r²SCAN predicts that Sn substituting for Al in Ga5AlAs2Sb4 (Pm) (1 in 4) (remark: doubtful) has an energy of substitution of 1.06 eV. GGA-PBEsol predicts that B substituting for Si (site 2 of 5) in Sn2Si5 (C2/m) (1 in 30) has an energy of substitution of 1.16 eV. OFR2 predicts that La_{Ba} in tetragonal BaMg₂Si₂ (I4/mmm) (1 out of 5) (remark: doubtful: it includes the strain energy of another functional's geometry) has an energy of substitution of -0.17 eV. SCAN gives Cs_{K} in cubic KNaTa₂O₆ (Fm3̄m) (1 out of 4) (remark: doubtful: it includes the strain energy of another functional's geometry) an energy of substitution of 1.81 eV. HSE predicts that Nb substituting for Ti in Sr3Ti2RuO9 (Cmmm) (1 in 4) (remark: doubtful: it includes the strain energy of another functional's geometry) has an energy of substitution of 0.33 eV. HSE predicts that Ag_{Al} (site 1 of 2) in D022 NbAl₃ (I4/mmm) (1 out of 27) has an energy of substitution of 1.83 eV. PET-OMat-S (machine-learned potential) predicts that As_{Se} (site 1 of 3) in rhombohedral Hg₂Zn₆S₅Se₃ (R3m) (1 out of 9) has an energy of substitution of 1.86 eV. GGA-PBEsol gives Pb_{W} (11-fold site) in triclinic WAl₄ (P1) (1 out of 6) an energy of substitution of 3.05 eV. r²SCAN predicts that Li substituting for Ag (site 3 of 3) in Ag5Cu2 (I4/mmm) (1 in 25) has an energy of substitution of -0.46 eV. r2SCAN+SOC predicts that Ta substituting for Zr in Hf3Zr2CN4 (I4/mmm) (1 in 10) (remark: doubtful: it includes the strain energy of another functional's geometry) has an energy of substitution of 1.68 eV. SOGGA gives Sc_{Ag} in orthorhombic Ag₂O₃ (Fdd2) (1 out of 12) (remark: doubtful: it includes the strain energy of another functional's geometry) an energy of substitution of -8.13 eV. GGA-PBEsol gives Ag_{K} in cubic Rb₂KRhF₆ (Fm3̄m) (1 out of 4) an energy of substitution of 4.00 eV.